At the r2SCAN+rVV10 level, B2S2O9 (C2) shows an in-plane electron effective mass of 0.63 m_0, an electron effective mass for density of states calculations of 0.64 m_0, an effective density of states in the conduction band at room temperature of 1.3e+19 cm⁻³, a gap to the next-higher conduction band of 0.84 eV, an effective mass of a hole (m*h) of 3.8 m_0 and an effective hole mass in the layer plane of 4.9 m_0.

At the r2SCAN+rVV10 level, C12H20CuN12Na2O18 (P-1) shows an in-plane electron effective mass of 45 m_0, an electron effective mass for density of states calculations of 9.4 m_0, an effective density of states in the conduction band at room temperature of 7.3e+20 cm⁻³, a CB1–CB2 separation within the CBM spin channel of 1.91 eV, a spin splitting between the conduction band edges of 1.92 eV and a m*_DOS,h of 9.7 m_0.

According to r2SCAN+rVV10, SmYS2Br2 (Pmm2) has an in-plane electron effective mass of 0.98 m_0, an electron effective mass for density of states calculations of 1.3 m_0, an effective density of states in the conduction band at room temperature of 3.6e+19 cm⁻³, a gap to the next-higher conduction band of 0.20 eV, an effective mass of a hole (m*h) of 0.55 m_0 and an effective hole mass in the layer plane of 0.37 m_0.

According to r2SCAN+rVV10, SnGeS3 (P21/c) has an in-plane electron effective mass of 0.83 m_0, an electron effective mass for density of states calculations of 1.5 m_0, an effective density of states in the conduction band at room temperature of 4.6e+19 cm⁻³, a gap to the next-higher conduction band of 0.01 eV, an effective mass of a hole (m*h) of 0.70 m_0 and an effective hole mass in the layer plane of 0.55 m_0.

At the r2SCAN+rVV10 level, ZnSnGe2Cl8 (P-1) shows an in-plane electron effective mass of 1.3 m_0, an electron effective mass for density of states calculations of 1.8 m_0, an effective density of states in the conduction band at room temperature of 6e+19 cm⁻³, a gap to the next-higher conduction band of 0.26 eV, an effective mass of a hole (m*h) of 2.7 m_0 and an effective hole mass in the layer plane of 2.9 m_0.

At the r2SCAN+U+rVV10 level, PbMn5Br12 (C2/m) shows an in-plane electron effective mass of 1.2 m_0, an electron effective mass for density of states calculations of 3.8 m_0, an effective density of states in the conduction band at room temperature of 1.8e+20 cm⁻³, a CB1–CB2 separation within the CBM spin channel of 0.00 eV, a spin splitting between the conduction band edges of 0.36 eV and an effective mass of a hole (m*h) of 3.2 m_0.

According to r2SCAN+rVV10, YPSe4 (P21/c) has an in-plane electron effective mass of 0.81 m_0, an electron effective mass for density of states calculations of 0.84 m_0, an effective density of states in the conduction band at room temperature of 1.9e+19 cm⁻³, a gap to the next-higher conduction band of 0.27 eV, an effective mass of a hole (m*h) of 1.5 m_0 and an effective hole mass in the layer plane of 1.1 m_0.

According to r2SCAN+rVV10, PdBrCl3 (P1) has an in-plane electron effective mass of 6.1 m_0, an electron effective mass for density of states calculations of 8.5 m_0, an effective density of states in the conduction band at room temperature of 6.3e+20 cm⁻³, a gap to the next-higher conduction band of 0.25 eV, an effective mass of a hole (m*h) of 4.5 m_0 and an effective hole mass in the layer plane of 4.3 m_0.

At the r2SCAN+rVV10 level, C22H24O16Pr2 (P-1) shows an in-plane electron effective mass of 8.5 m_0, an electron effective mass for density of states calculations of 8.6 m_0, an effective density of states in the conduction band at room temperature of 6.3e+20 cm⁻³, a gap to the next-higher conduction band of 0.15 eV, an effective mass of a hole (m*h) of 7.9 m_0 and an effective hole mass in the layer plane of 5.4 m_0.

According to r2SCAN+rVV10, IrPSeS3 (C2/m) has an in-plane electron effective mass of 0.73 m_0, an electron effective mass for density of states calculations of 2.8 m_0, an effective density of states in the conduction band at room temperature of 1.2e+20 cm⁻³, a gap to the next-higher conduction band of 0.28 eV, an effective mass of a hole (m*h) of 1.2 m_0 and an effective hole mass in the layer plane of 0.89 m_0.

At the r2SCAN+rVV10 level, AuAlS2 (Ibam) shows an in-plane electron effective mass of 0.31 m_0, an electron effective mass for density of states calculations of 0.58 m_0, an effective density of states in the conduction band at room temperature of 1.1e+19 cm⁻³, a gap to the next-higher conduction band of 0.00 eV, an effective mass of a hole (m*h) of 0.31 m_0 and an effective hole mass in the layer plane of 0.25 m_0.

According to r2SCAN+rVV10, C24H16Cl2Cu2N2O2 (P-1) has an in-plane electron effective mass of 6.9 m_0, an electron effective mass for density of states calculations of 5.1 m_0, an effective density of states in the conduction band at room temperature of 2.9e+20 cm⁻³, a gap to the next-higher conduction band of 0.96 eV, an effective mass of a hole (m*h) of 9.4 m_0 and an effective hole mass in the layer plane of 6.3 m_0.